Li2SrSiTe4 (space group I-42m) was studied in Boltzmann equation in r2SCAN+rVV10, where its wave-like tunneling fraction of the lattice thermal conductivity at 300 K from the Boltzmann transport equation with r2SCAN equals 6.04 %, its max/min LTC anisotropy at 300 K (DFT-r2SCAN + BTE) equals 1.24, its lattice contribution to the thermal conductivity along the least conducting axis at 300 K, calculated by solving the BTE with the r²SCAN functional equals 1.27 W/m-K, its r2SCAN Boltzmann-equation mean phonon linewidth relative to frequency at 300 K equals 2.43 % and its directionally averaged lattice thermal conductivity κL at 300 K from the r2SCAN phonon BTE equals 1.47 W/m-K.

Experiment gives Al2O3 (hexagonal, R-3c) a thermal conductivity of 30 W/(m K). theta-aluminum(III) oxide was studied in Boltzmann equation in r2SCAN+rVV10, where its wave-like tunneling fraction of the lattice thermal conductivity at 300 K from the Boltzmann transport equation with r2SCAN equals 1.09 %, its max/min LTC anisotropy at 300 K (DFT-r2SCAN + BTE) equals 1.81, its lattice contribution to the thermal conductivity along the least conducting axis at 300 K, calculated by solving the BTE with the r²SCAN functional equals 29.60 W/m-K, its r2SCAN Boltzmann-equation mean phonon linewidth relative to frequency at 300 K equals 0.67 % and its average lattice thermal conductivity at 300 K (r2SCAN+rVV10) equals 40.1 W/m-K.

Cu2Al2TeS3 (space group C2) was studied in Boltzmann equation in r2SCAN, where its wave-like tunneling fraction of the lattice thermal conductivity at 300 K from the Boltzmann transport equation with r2SCAN equals 2.06 %, its max/min LTC anisotropy at 300 K (DFT-r2SCAN + BTE) equals 1.26, its lattice contribution to the thermal conductivity along the least conducting axis at 300 K, calculated by solving the BTE with the r²SCAN functional equals 5.00 W/m-K, its r2SCAN Boltzmann-equation mean phonon linewidth relative to frequency at 300 K equals 3.20 % and its directionally averaged lattice thermal conductivity κL at 300 K from the r2SCAN phonon BTE equals 5.73 W/m-K.

NdHfSbO6 (space group P312) was studied in Boltzmann equation in r2SCAN, where its wave-like tunneling fraction of the lattice thermal conductivity at 300 K from the Boltzmann transport equation with r2SCAN equals 3.00 %, its max/min LTC anisotropy at 300 K (DFT-r2SCAN + BTE) equals 1.39, its lattice contribution to the thermal conductivity along the least conducting axis at 300 K, calculated by solving the BTE with the r²SCAN functional equals 5.50 W/m-K, its r2SCAN Boltzmann-equation mean phonon linewidth relative to frequency at 300 K equals 1.30 %, its directionally averaged lattice thermal conductivity κL at 300 K from the r2SCAN phonon BTE equals 6.93 W/m-K and its mean phonon thermal conductivity κph at 300 K and 20 nm grain size calculated with the r2SCAN functional equals 2.8 W/m-K.

Within Boltzmann equation in r2SCAN+rVV10, NdScTe3 (space group Pnma) is found to have a wave-like tunneling fraction of the lattice thermal conductivity at 300 K from the Boltzmann transport equation with r2SCAN of 20.60 % and a r2SCAN Boltzmann-equation mean phonon linewidth relative to frequency at 300 K of 4.43 %.

Within Boltzmann equation in r2SCAN+rVV10, lithium zinc orthogermanate (space group Pc) is found to have a wave-like tunneling fraction of the lattice thermal conductivity at 300 K from the Boltzmann transport equation with r2SCAN of 1.57 %, a max/min LTC anisotropy at 300 K (DFT-r2SCAN + BTE) of 1.18, a lattice contribution to the thermal conductivity along the least conducting axis at 300 K, calculated by solving the BTE with the r²SCAN functional of 13.25 W/m-K, a r2SCAN Boltzmann-equation mean phonon linewidth relative to frequency at 300 K of 1.02 % and an average lattice thermal conductivity at 300 K (r2SCAN+rVV10) of 14.14 W/m-K.

Within Boltzmann equation in r2SCAN, NbO(AsO4) (space group P4/n) is found to have a wave-like tunneling fraction of the lattice thermal conductivity at 300 K from the Boltzmann transport equation with r2SCAN of 3.00 %, a max/min LTC anisotropy at 300 K (DFT-r2SCAN + BTE) of 1.87, a lattice contribution to the thermal conductivity along the least conducting axis at 300 K, calculated by solving the BTE with the r²SCAN functional of 5.81 W/m-K, a r2SCAN Boltzmann-equation mean phonon linewidth relative to frequency at 300 K of 1.30 % and a r²SCAN-calculated mean κph at 300 K of 9.18 W/m-K.

Within Boltzmann equation in r2SCAN, tavorite lithium manganese hydroxyphosphate is found to have a wave-like tunneling fraction of the lattice thermal conductivity at 300 K from the Boltzmann transport equation with r2SCAN of 9.32 % and a r2SCAN Boltzmann-equation mean phonon linewidth relative to frequency at 300 K of 2.70 %.